First-principles data

According to DFT-r2SCAN, orthorhombic κ-Ga2O3 has an average Bader volume per Ga atom of 7.4 Å3 and an average Bader volume per O atom of 12.0 Å3.